First-principles data

Formula & Case & Functional & Remark & Result \\
\hline
GaN(10$\bar{1}$0) (clean surface) & surface Ga atom (bonded to 3 N, and to N of the adsorbate; 0.1 Å below the adsorbate-free surface's top heavy atom; one of 2 alike) beside reacted SiH(NMe2)3 (split into C4H13N2Si (on Ga and N) and C2H6N (on Ga)), adsorbate coverage of 1.01 per nm² & r2SCAN ΔSCF on r2SCAN+rVV10 geometries & its lab check passed, but had no case like this; other products may be lower & binding energy offset of the gallium 2p3/2 photoemission peak from the substrate's own peak 0.17 eV; initial-state component of the Ga 2p3/2 binding energy shift with respect to the substrate line 0.07 eV; relaxation contribution to the Ga 2p3/2 chemical shift with respect to the substrate peak 0.10 eV \\
excess Mn atom dissolved in fluorosilicate glass (SiOF) at 7% F & charge state q = +1, lowest-energy site per supercell, averaged over supercells & r2SCAN meta-GGA & this method missed its lab check; the glass is a bond-switching model & d$_{NN}$ of Mn 2.30 angstrom \\